Computed values

Calculations on an ordered monolayer of the alcohol C12H26O (R-OH → RO* + H*, R = dodecyl, H* on a surface anion) on bare rutile GeO2(110) (3.74 molecules per nm², 2 per cell) with optB88-vdW on rev-vdW-DF2 geometries (remark: this kind of calculation missed its lab check; sensitive to the slab's thickness; such changes were mostly too negative; protons moved, so the layer isn't quite the equation's product) yield a work function change upon coating (vacuum level shift, no band bending) of -2.29 eV.